Calculated properties

crystal; case; theory; remark; Ni 2p3/2 core-level shift with respect to the substrate line [eV]; initial-state term of ΔE_B(Ni 2p3/2) relative to the substrate line [eV]; Ni 2p3/2 XPS shift due to final-state effects, measured from the substrate's own peak [eV]
bare NiSi(010), in the setting Pnma, whose b is the shortest axis; "surface Ni atom (bonded to 4 Si, and to Cl of the adsorbate; 0.2 Å above the adsorbate-free surface's top heavy atom) beside reacted SiMe2Cl2 (split into C2H6ClSi (on Ni and Si) and Cl (on Si)), coverage 0.89 per nm²"; r2SCAN ΔSCF on r2SCAN+rVV10 geometries; "its lab check passed, but had no case like this; the thin slab distorts; the surface is metastable, as it has a lower form; other products may be lower"; -0.91; -0.91; 0.00